DFT (PBEsol) gives Hf1 N2 V2 W1 (P4mm) a calculated band gap of 0.00 eV.
DFT (PBEsol) gives Ca1 O4 W1 (P2/c) a calculated band gap of 3.44 eV.